Simulation summary

Task: estimate the r²SCAN result for cubic Fe5Co3 (space group Im-3m, cubic).
Answer: rms electron velocity at the Fermi level 8.61 10⁵ m/s, plasma frequency along the a axis 6.13 eV, b-axis plasma energy ħω_p 6.13 eV and intraband plasma frequency for c-axis polarisation 6.13 eV

Q: What does r²SCAN give for rhombohedral Ta4MnAl7 (space group R-3m, rhombohedral)?
A: The rms electron velocity at the Fermi level is 3.62 10⁵ m/s, the plasma frequency along the a axis is 2.83 eV, the b-axis plasma energy ħω_p is 2.83 eV and the intraband plasma frequency for c-axis polarisation is 2.03 eV.

Q: What does r²SCAN give for MnNi (space group I41/amd)?
A: The rms electron velocity at the Fermi level is 3.44 10⁵ m/s, the plasma frequency along the a axis is 2.85 eV, the b-axis plasma energy ħω_p is 2.85 eV and the intraband plasma frequency for c-axis polarisation is 4.36 eV.

Task: estimate the r²SCAN result for tetragonal MoRu5Al7 (space group P4/nmm, tetragonal).
Answer: rms electron velocity at the Fermi level 5.14 10⁵ m/s, plasma frequency along the a axis 4.74 eV, b-axis plasma energy ħω_p 4.74 eV and intraband plasma frequency for c-axis polarisation 0.83 eV

Q: What does r²SCAN give for tetragonal FeAl (space group P4/mmm, tetragonal)?
A: The rms electron velocity at the Fermi level is 4.65 10⁵ m/s, the plasma frequency along the a axis is 4.58 eV, the b-axis plasma energy ħω_p is 4.58 eV and the intraband plasma frequency for c-axis polarisation is 5.01 eV.

Q: What does r²SCAN give for cubic Laves phase LuCo2 (space group Fd-3m)?
A: The rms electron velocity at the Fermi level is 2.51 10⁵ m/s, the plasma frequency along the a axis is 3.47 eV, the b-axis plasma energy ħω_p is 3.47 eV and the intraband plasma frequency for c-axis polarisation is 3.47 eV.

Task: estimate the r²SCAN result for LaNi2Pt3 (space group P6/mmm).
Answer: rms electron velocity at the Fermi level 3.54 10⁵ m/s, plasma frequency along the a axis 3.68 eV, b-axis plasma energy ħω_p 3.68 eV and intraband plasma frequency for c-axis polarisation 3.85 eV

Q: What does r²SCAN give for orthorhombic LaNi2Al3 (space group Cmcm, orthorhombic)?
A: The rms electron velocity at the Fermi level is 4.02 10⁵ m/s, the plasma frequency along the a axis is 3.76 eV, the b-axis plasma energy ħω_p is 2.93 eV and the intraband plasma frequency for c-axis polarisation is 2.89 eV.

Task: estimate the r²SCAN result for hexagonal Ta2Co3Al (space group P63/mmc, hexagonal).
Answer: rms electron velocity at the Fermi level 2.38 10⁵ m/s, plasma frequency along the a axis 2.96 eV, b-axis plasma energy ħω_p 2.96 eV and intraband plasma frequency for c-axis polarisation 2.59 eV

Task: estimate the r²SCAN result for hexagonal V2Ru3Ir3 (space group P-6m2, hexagonal).
Answer: rms electron velocity at the Fermi level 2.93 10⁵ m/s, plasma frequency along the a axis 3.66 eV, b-axis plasma energy ħω_p 3.66 eV and intraband plasma frequency for c-axis polarisation 4.50 eV

Task: estimate the r²SCAN result for hexagonal Zr2ReAl3 (space group P63/mmc, hexagonal).
Answer: rms electron velocity at the Fermi level 2.82 10⁵ m/s, plasma frequency along the a axis 1.28 eV, b-axis plasma energy ħω_p 1.28 eV and intraband plasma frequency for c-axis polarisation 2.62 eV

Task: estimate the r²SCAN result for tetragonal HfCo2Si2 (space group I4/mmm, tetragonal).
Answer: rms electron velocity at the Fermi level 5.04 10⁵ m/s, plasma frequency along the a axis 3.77 eV, b-axis plasma energy ħω_p 3.77 eV and intraband plasma frequency for c-axis polarisation 5.68 eV

Q: What does r²SCAN give for D022 TaAl3 (space group I4/mmm)?
A: The rms electron velocity at the Fermi level is 3.47 10⁵ m/s, the plasma frequency along the a axis is 1.88 eV, the b-axis plasma energy ħω_p is 1.88 eV and the intraband plasma frequency for c-axis polarisation is 1.95 eV.

Q: What does r²SCAN give for tetragonal TaRh (space group P4/mmm, tetragonal)?
A: The rms electron velocity at the Fermi level is 6.90 10⁵ m/s, the plasma frequency along the a axis is 7.42 eV, the b-axis plasma energy ħω_p is 7.42 eV and the intraband plasma frequency for c-axis polarisation is 7.60 eV.

Q: What does r²SCAN give for ThRh (space group Cmcm)?
A: The rms electron velocity at the Fermi level is 6.57 10⁵ m/s, the plasma frequency along the a axis is 5.47 eV, the b-axis plasma energy ħω_p is 4.49 eV and the intraband plasma frequency for c-axis polarisation is 6.16 eV.

Task: estimate the r²SCAN result for orthorhombic MoReIr2 (space group Pmm2, orthorhombic).
Answer: rms electron velocity at the Fermi level 6.97 10⁵ m/s, plasma frequency along the a axis 6.89 eV, b-axis plasma energy ħω_p 6.41 eV and intraband plasma frequency for c-axis polarisation 5.46 eV